| formula | space group | theory | remark | ΔH_mix relative to InSb (F-43m) and AlSb (F-43m) [meV atom⁻¹] |
|---|---|---|---|---|
| AlIn3Sb4 | P-43m | WC | doubtful: it includes the strain energy of another functional's geometry | 6.415 |